Simulation summary

DFT (r2SCAN) run on NiTaO4 [I41md] finished: bulk modulus B0 = 203 GPa